DFT results

We ran r²SCAN+U on Pu3CeTl4O12 [C2/m] and found that its magnetic moment per atom is 0.00 Bohr magnetons per atom. When ordered TiIn0.8Al0.2 [P4/mmm] is calculated with r²SCAN, the magnetic moment per atom is 0.00 Bohr magnetons per atom.